DFT results

With r2SCAN, we obtain for ThP₄O₁₂ (P-1) a Th 6d orbital occupancy per atom of 1.3, a Th 6d-band center vs. VBM (occupied states) of -4.03 eV, a Th 5f orbital occupancy per atom of 0.5, a Th 5f-band center vs. VBM (occupied states) of -2.53 eV, a P 3p orbital occupancy per atom of 1.1 and a P 3p-band center vs. VBM (occupied states) of -5.70 eV.
With r2SCAN, we obtain for the copper zinc chromium selenide Cu₃ZnCr₈Se₁₆ (R3m) a Cu 3d orbital occupancy per atom of 9.7, an E_F-referenced center of mass of the occupied Cu 3d partial DOS of -2.19 eV, a Zn 3d orbital occupancy per atom of 10, an E_F-referenced center of mass of the occupied Zn 3d partial DOS of -7.15 eV, a Cr 3d orbital occupancy per atom of 4.7 and an E_F-referenced center of mass of the occupied Cr 3d partial DOS of -2.14 eV.
With r2SCAN, we obtain for Ni₂HfGa intermetallic (P6₃/mmc) a Ni 3d orbital occupancy per atom of 8.8, an E_F-referenced center of mass of the occupied Ni 3d partial DOS of -2.12 eV, a Hf 5d orbital occupancy per atom of 3.0, an E_F-referenced center of mass of the occupied Hf 5d partial DOS of -2.57 eV, a Ga 4s orbital occupancy per atom of 1.2 and an E_F-referenced center of mass of the occupied Ga 4s partial DOS of -7.30 eV.
Calculations on Cu5Au2Ge (I4/mmm) with r2SCAN yield a Cu 3d orbital occupancy per atom of 9.8, an E_F-referenced center of mass of the occupied Cu 3d partial DOS of -3.09 eV, an Au 5d orbital occupancy per atom of 9.7, an E_F-referenced center of mass of the occupied Au 5d partial DOS of -4.76 eV, a Ge 4s orbital occupancy per atom of 1.6 and an E_F-referenced center of mass of the occupied Ge 4s partial DOS of -9.25 eV.
Calculations on the thallium iron bromide TlFeBr₄ (Pnna) with r²SCAN+U+rVV10 yield a Tl 6s orbital occupancy per atom of 2.0, a Tl 6s-band center vs. VBM (occupied states) of -3.05 eV, a Tl 6p orbital occupancy per atom of 0.8, a Fe 3d orbital occupancy per atom of 5.9, a Fe 3d-band center vs. VBM (occupied states) of -5.53 eV and a Br 4p orbital occupancy per atom of 5.4.
Calculations on the ruthenium iridium oxide RuIr₃O₈ (Immm) with r2SCAN yield a Ru 4d orbital occupancy per atom of 6.0, an E_F-referenced center of mass of the occupied Ru 4d partial DOS of -3.21 eV, an Ir 5d orbital occupancy per atom of 6.7, an E_F-referenced center of mass of the occupied Ir 5d partial DOS of -3.81 eV, an O 2p orbital occupancy per atom of 4.8 and an E_F-referenced center of mass of the occupied O 2p partial DOS of -5.51 eV.
Calculations on TaRh₂Pt₆ intermetallic (P4₂/mnm) with r2SCAN yield a Ta 5d orbital occupancy per atom of 3.7, an E_F-referenced center of mass of the occupied Ta 5d partial DOS of -3.87 eV, a Rh 4d orbital occupancy per atom of 8.2, an E_F-referenced center of mass of the occupied Rh 4d partial DOS of -2.76 eV, a Pt 5d orbital occupancy per atom of 8.9 and an E_F-referenced center of mass of the occupied Pt 5d partial DOS of -3.73 eV.
Calculations on LaNiAl (Pnma) with r2SCAN yield a La 5d orbital occupancy per atom of 2.4, an E_F-referenced center of mass of the occupied La 5d partial DOS of -2.31 eV, a La 4f orbital occupancy per atom of 0.2, an E_F-referenced center of mass of the occupied La 4f partial DOS of -1.64 eV, a Ni 3d orbital occupancy per atom of 8.9 and an E_F-referenced center of mass of the occupied Ni 3d partial DOS of -1.98 eV.